Task: estimate the r2SCAN meta-GGA result for Ni₅Cu₃In₄ (space group P3m1) (P = 4 GPa).
Answer: volume change -2.582 %